## IrSn₂, (311) thin film, ~8 Å thick
PBEsol results
workfunction: 4.60 eV

## Ti2CuAl (P21/m), (001) surface, 15.0 Å film
PBEsol results
workfunction: 4.28 eV